[r2SCAN] LuCo2B2 (I4/mmm): resistivity at 300 K = 12.3 μΩ cm
[r2SCAN] NbCoP2 (P63/mmc): resistivity at 300 K = 19.9 μΩ cm